Simulation summary

* Ba<sub>2</sub>SrRu<sub>3</sub>O<sub>9</sub> (R-3m), at a pressure of 6 GPa: rVV10 near-Fermi-level density of states (DOS, window half-width ≈ 0.4 eV) 0.599 states/eV per atom
* VPt4 (C2/m): HSE12s near-Fermi-level density of states (DOS, window half-width ≈ 0.4 eV) 0.841 states/eV per atom
* Sn<sub>2</sub>Se<sub>3</sub>Te (P-6m2), fixed Ti<sub>2</sub>Se<sub>3</sub>Te cell: DFT-PBEsol near-Fermi-level density of states (DOS, window half-width ≈ 0.4 eV) 0.508 states/eV per atom
* Pb<sub>3</sub>TaTi<sub>2</sub>O<sub>9</sub> (P-3m1), fixed Ba<sub>3</sub>TaTi<sub>2</sub>O<sub>9</sub> cell: DFT-PBEsol near-Fermi-level density of states (DOS, window half-width ≈ 0.4 eV) 0.262 states/eV per atom
* Ta<sub>3</sub>NbCo<sub>8</sub>Ga<sub>4</sub> (Pm-3m), ferromagnetically ordered: DFT (r2SCAN) near-Fermi-level density of states (DOS, window half-width ≈ 0.4 eV) 0.231 states/eV per atom, spin polarization near E<sub>F</sub> 90.05 %, maximum local spin moment 1.131 μ_B
* Mg3IrO6 (R-3), -2% biaxial strain in the (0001) plane: DFT (LDA) near-Fermi-level density of states (DOS, window half-width ≈ 0.4 eV) 0.608 states/eV per atom
* TaSn<sub>3</sub>S<sub>8</sub> (P-3m1), -0.5% (0001) biaxial strain: r²SCAN+D3(BJ) near-Fermi-level density of states (DOS, window half-width ≈ 0.4 eV) 0.166 states/eV per atom, E(ε) − E(0) 0.636 meV per atom, average of the two in-plane principal stresses (tension taken as positive) -0.890 GPa
* Pt<sub>3</sub>NiTe<sub>8</sub> (R-3m): rev-vdW-DF2 near-Fermi-level density of states (DOS, window half-width ≈ 0.4 eV) 0.453 states/eV per atom
* MnHgTe2 (R-3m), spins parallel: DFT (LDA) near-Fermi-level density of states (DOS, window half-width ≈ 0.4 eV) 0.634 states/eV per atom, spin polarization near E<sub>F</sub> -13.93 %, maximum local spin moment 2.983 μ_B
* VSn3Se8 (P-3m1), -0.75% biaxial strain in the (0001) plane: DFT (LDA) near-Fermi-level density of states (DOS, window half-width ≈ 0.4 eV) 0.341 states/eV per atom, spin polarization near E<sub>F</sub> 59.38 %, maximum local spin moment 1.434 μ_B
* La<sub>2</sub>BiTe (Cmme), -0.75% (001) biaxial strain: hybrid DFT (HSE06) near-Fermi-level density of states (DOS, window half-width ≈ 0.4 eV) 0.399 states/eV per atom, E(ε) − E(0) 1.301 meV per atom, average of the two in-plane principal stresses (tension taken as positive) -0.781 GPa
* Ta<sub>2</sub>Pt<sub>9</sub>Ni (P4/mmm): DFT (r2SCAN) near-Fermi-level density of states (DOS, window half-width ≈ 0.4 eV) 0.493 states/eV per atom, spin polarization near E<sub>F</sub> -31.61 %, maximum local spin moment 1.096 μ_B
* NiCo<sub>2</sub>S<sub>4</sub> (Fd-3m), -3% (001) biaxial strain: DFT (LDA) near-Fermi-level density of states (DOS, window half-width ≈ 0.4 eV) 0.530 states/eV per atom
* Hf<sub>2</sub>Zr<sub>2</sub>NbS<sub>10</sub> (P3m1), +1% (0001) biaxial strain: MGGAC near-Fermi-level density of states (DOS, window half-width ≈ 0.4 eV) 0.183 states/eV per atom
* Ti<sub>4</sub>CoCu<sub>8</sub>Al<sub>3</sub> (P4/mmm), -0.8% (001) biaxial strain: DFT-PBEsol near-Fermi-level density of states (DOS, window half-width ≈ 0.4 eV) 0.787 states/eV per atom, spin polarization near E<sub>F</sub> -11.55 %, maximum local spin moment 1.289 μ_B, E(ε) − E(0) 0.589 meV per atom, average of the two in-plane principal stresses (tension taken as positive) -0.757 GPa
* TaW<sub>3</sub>Se<sub>8</sub> (Imm2), [100] axis strained uniaxially by +1%: rev-vdW-DF2 near-Fermi-level density of states (DOS, window half-width ≈ 0.4 eV) 0.304 states/eV per atom, E(ε) − E(0) 0.998 meV per atom, applied uniaxial stress (σ > 0 for tension) 1.643 GPa
* Hf8NiGe3 (P422): DFT-PBEsol near-Fermi-level density of states (DOS, window half-width ≈ 0.4 eV) 0.803 states/eV per atom
* Ag<sub>2</sub>InSeS<sub>2</sub> (Cc): SOGGA (remark: doubtful: the average over energy may be far from the value at the Fermi level itself, and can even change the other way) near-Fermi-level density of states (DOS, window half-width ≈ 0.4 eV) 0.482 states/eV per atom
* Cu2GeTe3 (Fdd2): GAM near-Fermi-level density of states (DOS, window half-width ≈ 0.4 eV) 0.234 states/eV per atom
* Ta3VC2P2 (P-3m1): HSEsol near-Fermi-level density of states (DOS, window half-width ≈ 0.4 eV) 0.274 states/eV per atom
* NiPtAg<sub>4</sub>Cu<sub>10</sub> (Pm), [001] axis strained uniaxially by +1.5%: hybrid DFT (HSE06) near-Fermi-level density of states (DOS, window half-width ≈ 0.4 eV) 0.263 states/eV per atom
* Fe<sub>3</sub>B (I-42m): DFT (r2SCAN) near-Fermi-level density of states (DOS, window half-width ≈ 0.4 eV) 0.548 states/eV per atom, spin polarization near E<sub>F</sub> -28.76 %, maximum local spin moment 2.428 μ_B
* Lu<sub>6</sub>O<sub>3</sub>N<sub>2</sub> (C2/m), -1.5% (100) biaxial strain: hybrid DFT (HSE06) near-Fermi-level density of states (DOS, window half-width ≈ 0.4 eV) 0.277 states/eV per atom
* Mn<sub>3</sub>Pt (P-4m2), +1.5% (100) biaxial strain: MS-B86bl near-Fermi-level density of states (DOS, window half-width ≈ 0.4 eV) 0.696 states/eV per atom, maximum local spin moment 3.367 μ_B [experiment: unstrained Mn3Pt (phase not stated): ordered moment = 3 μB (for Mn, 77 K, atomically ordered)]
* InSnBi (Pnma), +1% (010) biaxial strain: DFT-PBEsol near-Fermi-level density of states (DOS, window half-width ≈ 0.4 eV) 0.499 states/eV per atom
* Ni4Cu5In3 (P3m1): hybrid DFT (HSE06) near-Fermi-level density of states (DOS, window half-width ≈ 0.4 eV) 0.333 states/eV per atom
* 4Hb-TaS<sub>2</sub>, +1% (0001) biaxial strain: HSE06+D3(BJ) near-Fermi-level density of states (DOS, window half-width ≈ 0.4 eV) 0.423 states/eV per atom
* simple hexagonal Si (P6/mmm), initialized in the P6/mmm phase: DFT (LDA) near-Fermi-level density of states (DOS, window half-width ≈ 0.4 eV) 0.377 states/eV per atom
* SrLa<sub>3</sub>Mg<sub>4</sub> (I4<sub>1</sub>/amd): vdW-DF-cx near-Fermi-level density of states (DOS, window half-width ≈ 0.4 eV) 1.032 states/eV per atom
* VO (P63mc): DFT (LDA) near-Fermi-level density of states (DOS, window half-width ≈ 0.4 eV) 1.043 states/eV per atom
* ZrSnPt<sub>3</sub>Se<sub>10</sub> (P3m1): rVV10 near-Fermi-level density of states (DOS, window half-width ≈ 0.4 eV) 0.225 states/eV per atom
* Ta<sub>2</sub>Ni<sub>5</sub>Pd<sub>5</sub> (Pmmm): DFT (r2SCAN) near-Fermi-level density of states (DOS, window half-width ≈ 0.4 eV) 0.744 states/eV per atom